| compound | system | method | remark | ⁶⁷Zn quadrupole coupling C_Q (eQV_zz/h) [MHz] | asymmetry parameter of the nuclear quadrupole interaction |
|---|---|---|---|---|---|
| a-InGaZnO4 model prepared by cooling at 270 K/ps | Zn atom (bonded to 5 O; 2.54 Å from the defect) at an O vacancy holding two H (charge +2; as one H on metal and a hydroxyl; the missing O was bonded to 2 Ga and 1 Zn; nearest metals Ga at 1.8 Å, Zn at 1.9 Å, Ga at 2.4 Å, In at 2.8 Å and Zn at 3.6 Å) | r2SCAN | such values missed their lab check; a learned potential made the glass; includes a lasting rearrangement of the glass | -12.8 | 0.26 |